| compound | system | theory | remark | C_Q (e²qQ/h) of ¹⁷O [MHz] | electric field gradient asymmetry parameter |
|---|---|---|---|---|---|
| amorphous In-Ga-Zn-O (In:Ga:Zn = 3:1:1) | O atom (neighbours Ga at 1.88 Å (which has 4 O), In at 2.13 Å (5 O), In at 2.20 Å (5 O), In at 2.59 Å (4 O); 2.74 Å from the defect) at an O vacancy (charge 0; the missing O was bonded to 2 In and 1 Zn; nearest metals In at 2.0 Å, Zn at 2.1 Å, In at 2.6 Å, In at 2.7 Å and Ga at 3.4 Å) | LAK on r2SCAN geometries | such values missed their lab check; a learned potential made the glass; it may ionize in a larger cell | 2.57 | 0.37 |
| non-crystalline InGaZnO4 | O atom (bonded to 2 In and 1 Ga; to 2 In, 1 Ga and 1 Zn without the defect; 3.15 Å from the defect) at an O vacancy (charge 0; the missing O was bonded to 2 Ga and 1 Zn; nearest metals Ga at 1.4 Å, Ga at 1.5 Å, Zn at 2.8 Å, In at 2.9 Å and In at 3.4 Å) | r2SCAN meta-GGA | such values missed their lab check; a learned potential made the glass; includes a lasting rearrangement of the glass | 5.25 | 0.70 |